Calculated properties

According to PET-OMat-S+D3(BJ) (machine-learned potential), a two-dimensional structure of Sb$_{2}$SeTe$_{2}$ (bilayer, parallel stacking, Se above subsurface Te) has an adhesion energy between the two layers of 0.385 J/m².

At the LDA level, a two-dimensional structure of WSSe (bilayer, 180° twist, S above a hollow site) shows an adhesion energy between the two layers of 0.154 J/m².

According to r²SCAN+D3(BJ), a two-dimensional structure of GaSe (gallium selenide) (bilayer, 180° twist, Se on top of Se) has an adhesion energy between the two layers of 0.167 J/m².

At the PBE+D3(BJ) level, a two-dimensional structure of InTe (indium monotelluride) (bilayer, parallel stacking, Te over Te) shows an adhesion energy between the two layers of 0.176 J/m².

According to PET-OMat-S+D3(BJ) (machine-learned potential), a sheet of CdSc2Se4 (two layers, turned 180°, Se over Sc) has an adhesion energy between the two layers of 0.315 J/m².

At the PBE+D3(BJ) level, a two-dimensional structure of InGaSeTe (untwisted bilayer, Se facing a hollow of the other layer) shows an adhesion energy between the two layers of 0.297 J/m².

According to SevenNet-l3i5+D3(BJ) (machine-learned potential), a sheet of WS2 (two layers, turned 180°, S over W) has an adhesion energy between the two layers of 0.531 J/m².

At the PBE+D3(BJ) level, a two-dimensional structure of WSe$_{2}$ (tungsten diselenide) (bilayer, 180° twist, Se on top of Se) shows an adhesion energy between the two layers of 0.384 J/m².

At the HSE03 level, a two-dimensional structure of GeBi$_{2}$SeTe$_{3}$ (bilayer, 180° twist, Se on top of Bi) (remark: doubtful: it includes the strain energy of another functional's geometry) shows an adhesion energy between the two layers of -0.020 J/m².

According to PBE+D3(BJ), a two-dimensional structure of InGaSe$_{2}$ (untwisted bilayer, Se facing a hollow of the other layer) has an adhesion energy between the two layers of 0.295 J/m².

According to r²SCAN+D3(BJ), a two-dimensional structure of Bi$_{2}$Te$_{2}$S (bilayer, parallel stacking, Te over Te) has an adhesion energy between the two layers of 0.186 J/m².

At the PET-OMat-S+D3(BJ) (machine-learned potential) level, a two-dimensional structure of InGaS$_{2}$ (bilayer, 180° twist, S on top of Ga) shows an adhesion energy between the two layers of 0.281 J/m².

According to r²SCAN+D3(BJ), a two-dimensional structure of ScSbTe$_{3}$ (bilayer, 180° twist, Te on top of Te) has an adhesion energy between the two layers of 0.200 J/m².

According to r²SCAN+rVV10, a two-dimensional structure of MoSTe (parallel-stacked bilayer, Te on top of Mo) has an adhesion energy between the two layers of 0.345 J/m².

At the PET-MAD-S 1.6+D3(BJ) (machine-learned potential) level, a two-dimensional structure of WSeTe (bilayer, 180° twist, Te above a hollow site) shows an adhesion energy between the two layers of 0.426 J/m².

At the MACE-MPA-0+D3(BJ) (machine-learned potential) level, a two-dimensional structure of Sb$_{2}$Te$_{3}$ (antimony(III) telluride) (bilayer, parallel stacking, Te over Te) shows an adhesion energy between the two layers of 0.277 J/m².

At the PBE+D3(BJ) level, a sheet of ScSbSe2Te (two layers, parallel, Te over Se) shows an adhesion energy between the two layers of 0.267 J/m².

According to PBE+D3(BJ), a sheet of InS (two layers, parallel, S over In) has an adhesion energy between the two layers of 0.286 J/m².

According to PBE+D3, a two-dimensional structure of In$_{2}$S$_{3}$ (indium(III) sulfide) (bilayer, 180° twist, S on top of S) has an adhesion energy between the two layers of 0.195 J/m².

At the PET-MAD-S 1.6+D3(BJ) (machine-learned potential) level, a two-dimensional structure of HfS$_{2}$ (hafnium disulfide) (bilayer, 180° twist, S on top of S) shows an adhesion energy between the two layers of 0.225 J/m².

At the PBE+D3(BJ) level, a nanosheet of Cd2AsBr (two monolayers stacked with a 180° twist, cadmium above cadmium) shows an adhesion energy between the two layers of 0.189 J/m².

At the PBE+D3(BJ) level, a two-dimensional structure of In$_{2}$SeS (bilayer, 180° twist, Se on top of In) shows an adhesion energy between the two layers of 0.289 J/m².

At the LDA level, a two-dimensional structure of GeSb$_{2}$Se$_{4}$ (2L, θ = 180°, Se aligned over a deeper Se atom) shows an adhesion energy between the two layers of 0.265 J/m².

According to PET-OMAD-S+D3(BJ) (machine-learned potential), a two-dimensional structure of PbI$_{2}$ (lead(II) iodide) (parallel-stacked bilayer with I directly above non-interfacial I) has an adhesion energy between the two layers of 0.323 J/m².